Simulation summary

| Formula | Symmetry | Case | Functional | Remark | Result |
|---|---|---|---|---|---|
| TiV2O7 | No. 205 | - | r2SCAN+U+rVV10 | - | minimum optical vibrational frequency 62 1/cm; highest optical phonon frequency for q → 0 including the nonanalytic term 1056 1/cm; spectral width with ε′ < 0 between 770 and 1250 cm⁻¹ 248 1/cm |
| Li3AuZnGaAs3 | No. 20 | - | DFT-r2SCAN | - | total magnetic moment per atom 0.00 Bohr magnetons per atom |
| Y2PaRu2 | No. 15 | - | PBEsol with the coupling to phonons | - | γ 39.64 mJ/(mol K²) |
| Cu2TiO4 | No. 88 | - | r2SCAN+U | - | volume 9.4 Å^3/atom |
| PtSb2Te5 | No. 164 | - | r2SCAN+rVV10 | - | bulk modulus 38 GPa |
| In4AsP3 | P-43m | - | r2SCAN+rVV10 | - | theoretical Eg 0.80 eV |
| Ta9IrSb2 | No. 139 | - | r2SCAN+rVV10 | - | bulk modulus 207 GPa |
| LiErHg2 | Fm-3m | - | DFT-r2SCAN | - | ρ(300 K) for 8 nm × 8 nm wire from r2SCAN 30.5 μΩ·cm |
| TiW4 | No. 166 | - | DFT-r2SCAN | - | average interband ε2 from 800 to 2500 nm 51.3; average C_abs/V of a small sphere in water (λ = 700–1350 nm) 3.7 μm² per μm³; average C_abs/V of a small sphere in water (λ = 400–700 nm) 11.3 μm² per μm³ |
| TbThSe2 | No. 166 | - | DFT-PBEsol | 4f moments left out | total magnetic moment per atom 0.00 Bohr magnetons per atom |
| BaSr3Zn4Sn19 | R3c | - | r2SCAN+rVV10 | - | largest eigenvalue of κ_lat (r2SCAN, phonon BTE, T = 300 K) 0.62 W/m-K |
| YMg5Rh | Cmcm | - | DFT-PBEsol | - | total magnetic moment per atom 0.00 Bohr magnetons per atom |
| SrGe5(P2Se6)3 | No. 7 | - | DFT-HSE06 | - | theoretical band gap in the presence of spin-orbit coupling 2.31 eV |
| SmPd2Bi | Fm-3m | compare: mixture | DFT-PBEsol | 4f levels left out | PBEsol equilibrium volume 20.46 Å^3/atom; PBEsol formation enthalpy ΔHf at 0 K -0.731 eV per atom |
| NiW2Se4Cl2 | P-3m1 | (0001) surface | r2SCAN+rVV10 | - | surface energy per unit area 0.19 J/m2 |
| Co5Ge2B | No. 140 | (001) face | DFT-r2SCAN | - | WF 4.36 eV |